DFT results

Q: What does r2SCAN give for hexagonal hafnium beryllium boride Hf2BeB3 in #191?
A: The shear modulus is 220 GPa and the Young's modulus of elasticity is 495 GPa.

Q: What does r²SCAN+U give for rhombohedral MgFeSi(PO4)3 in #161?
A: The shear modulus is 72 GPa and the Young's modulus of elasticity is 188 GPa.

Task: estimate the r2SCAN result for orthorhombic BeSi2O5 in #37.
Answer: shear modulus 59 GPa and Young's modulus of elasticity 141 GPa

Task: estimate the r²SCAN+rVV10 result for trigonal Ca2Y3Se4I2 in #164.
Answer: shear modulus 19 GPa and Young's modulus of elasticity 48 GPa

Q: What does PBEsol give for W3B2 in Cmmm?
A: The shear modulus is 200 GPa and the Young's modulus of elasticity is 505 GPa.

Q: What does r2SCAN give for La2RhIrO6 in C2/m?
A: The shear modulus is 77 GPa and the Young's modulus of elasticity is 205 GPa.

Q: What does r²SCAN+rVV10 give for CaGd2ThAs4 in R-3m?
A: The shear modulus is 46 GPa and the Young's modulus of elasticity is 113 GPa.

Task: estimate the r²SCAN+rVV10 result for InGaP2 in Pmc21.
Answer: shear modulus 43 GPa and Young's modulus of elasticity 109 GPa

Q: What does r2SCAN give for WRe9Ru2Os3 in P-62m?
A: The shear modulus is 198 GPa and the Young's modulus of elasticity is 507 GPa.

Task: estimate the r2SCAN result for monoclinic Li14Mg4Cd2ZnSi7Te28 in #8.
Answer: shear modulus 12 GPa and Young's modulus of elasticity 31 GPa

Q: What does r2SCAN give for TmMn6GaGe5 in Cmm2?
A: The shear modulus is 62 GPa and the Young's modulus of elasticity is 142 GPa.

Task: estimate the PBEsol result for monoclinic Y-Pa-Rh compound Y2PaRh2 in #15.
Answer: shear modulus 34 GPa and Young's modulus of elasticity 90 GPa

Q: What does r²SCAN+rVV10 give for trigonal magnesium mercury telluride Mg2HgTe3 in #156?
A: The shear modulus is 13 GPa and the Young's modulus of elasticity is 35 GPa.

Task: estimate the r2SCAN result for K2CdZn2GeTe6 in C2/c.
Answer: shear modulus 9 GPa and Young's modulus of elasticity 23 GPa

Q: What does r2SCAN give for CaFe2As2 in I4/mmm?
A: The shear modulus is 23 GPa and the Young's modulus of elasticity is 63 GPa.

Q: What does r2SCAN give for orthorhombic lanthanum cobalt oxide La3CoO in #62?
A: The shear modulus is 27 GPa and the Young's modulus of elasticity is 71 GPa.

Task: estimate the r²SCAN+rVV10 result for orthorhombic Li3ScTiV3Co5Ge5 in #44.
Answer: shear modulus 101 GPa and Young's modulus of elasticity 250 GPa

Task: estimate the r2SCAN result for trigonal Ti2H3Se in #164.
Answer: shear modulus 28 GPa and Young's modulus of elasticity 72 GPa

Task: estimate the PBEsol result for Y9HgTaMo5O32 in P2.
Answer: shear modulus 47 GPa and Young's modulus of elasticity 124 GPa

Task: estimate the r²SCAN+rVV10 result for RbNaNb2Se4 in P-3m1.
Answer: shear modulus 44 GPa and Young's modulus of elasticity 108 GPa

Q: What does r2SCAN give for hexagonal ruthenium boride RuB in #187?
A: The shear modulus is 193 GPa and the Young's modulus of elasticity is 483 GPa.

Task: estimate the r2SCAN result for rhombohedral ZrTi4InGaC3 in #160.
Answer: shear modulus 115 GPa and Young's modulus of elasticity 275 GPa

Task: estimate the r²SCAN+U result for orthorhombic hafnium vanadium oxide HfVO3 in #63.
Answer: shear modulus 98 GPa and Young's modulus of elasticity 250 GPa

Q: What does r²SCAN+rVV10 give for trigonal ordered In0.25Al0.75Sb in #156?
A: The shear modulus is 29 GPa and the Young's modulus of elasticity is 73 GPa.

Task: estimate the r2SCAN result for orthorhombic cesium indium oxide CsInO2 in #61.
Answer: shear modulus 18 GPa and Young's modulus of elasticity 49 GPa

Task: estimate the r²SCAN+rVV10 result for tetragonal aluminum antimonide AlSb in #113.
Answer: shear modulus 25 GPa and Young's modulus of elasticity 64 GPa
When AlSb (F-43m) is measured, the shear modulus is 32.5 GPa (isotropic average). When AlSb (zincblende, F-43m) is measured, the Young's modulus is 79.4 GPa (isotropic polycrystal average).

Q: What does r2SCAN give for LaYZnGaGeAsO2 in R3m?
A: The shear modulus is 45 GPa and the Young's modulus of elasticity is 116 GPa.

Task: estimate the r²SCAN+rVV10 result for monoclinic ordered RbInTe0.5S1.5 in #15.
Answer: shear modulus 9 GPa and Young's modulus of elasticity 24 GPa

Task: estimate the r²SCAN+U result for CoAl(BO3)2 in R-3.
Answer: shear modulus 156 GPa and Young's modulus of elasticity 383 GPa

Q: What does r²SCAN+rVV10 give for VO2F in Pnma?
A: The shear modulus is 31 GPa and the Young's modulus of elasticity is 73 GPa.

Task: estimate the r2SCAN result for monoclinic barium lutetium aluminum oxide Ba2LuAlO5 in #11.
Answer: shear modulus 54 GPa and Young's modulus of elasticity 136 GPa

Q: What does r2SCAN give for cubic nickel gallium germanide Ni2GaGe in #225?
A: The shear modulus is 28 GPa and the Young's modulus of elasticity is 80 GPa.